Calculated properties

r²SCAN predicts that Cs2Ca(TeO3)2 (space group R-3m) has an effective mass of electrons in the (001) plane of 1.5 m₀ and a me*[001] of 7.4 m₀.
r²SCAN predicts that Gd5Y11O24 (space group P1) has an electron effective mass at 13° from [1−1−1] of 0.64 m₀, a conduction-band effective mass at 17° from the normal to the (001) plane of 0.65 m₀ and an electron effective mass at 9° from [110] of 0.66 m₀.